1. amorphous mixed oxide of indium, gallium and zinc in the atomic proportions 1:4:1, Ga atom (bonded to 4 O; to 5 O without the defect; 2.07 Å from the defect) at an O vacancy (charge +2; the missing O was bonded to 1 In and 2 Ga; nearest metals Ga at 2.1 Å, In at 2.1 Å, Ga at 2.6 Å, Ga at 3.0 Å and In at 3.5 Å): r2SCAN (remark: such values missed their lab check; a learned potential made the glass) C_Q(⁷¹Ga) -19.4 MHz, quadrupolar asymmetry parameter ηQ 0.43
2. HZO [Pc], pair made of a C-for-O substitution and a Sr-for-Hf substitution, polar orthorhombic phase, Hf and Zr in alternate (001) planes, charge +1, spin 1/2, on the O site with 2 Hf and 2 Zr at a mean 2.19 Å, about C1 symmetry, nucleus: Zr with 7 O at 2.01 to 2.31 Å, 3.26 Å from the atom with the most spin: HSE06 (remark: this charge is never the stable one) ⁹¹Zr quadrupole coupling constant CQ -42.1 MHz, electric field gradient asymmetry parameter 0.23, Voronoi spin population of the atom 0.012 electrons, PAW-sphere s spin population of the atom 0.003 electrons, p-orbital spin population in the atom's PAW sphere 0.001 electrons, d-projected spin magnetization within the atom's PAW sphere 0.007 electrons
3. Si–N bond cleavage in Si(NH2)2(OH)-NH2 (silicon nitride cluster model) via acid hydrolysis with aqueous H3O⁺, associative pathway, 3 additional explicit waters, etchant concentration 1 mol/L: PBE0-D3(BJ)/SMD//B3LYP-D4 (remark: this method missed its lab check) ΔG(IM2) relative to isolated reactants (adduct, T = 25 °C) -9.1 kJ mol⁻¹, G_rel of the 3rd intermediate (adduct, T = 25 °C, zero at isolated reactants) -85.9 kJ mol⁻¹, Gibbs free energy of the fourth transition state (Si-N bond cleavage) relative to the separated reactants at 25 °C -52.1 kJ mol⁻¹
4. gas-phase reaction Ru(Me-amd)2 + H2O → Ru(OH)(Me-amd) + HMe-amd, Me-amd: N,N'-dimethylacetamidinato: PBE0-D3(BJ) (remark: not checked against measurements) entropy of reaction, ΔS_rxn (T = 298 K, P = 1 bar) 51 J/(mol K)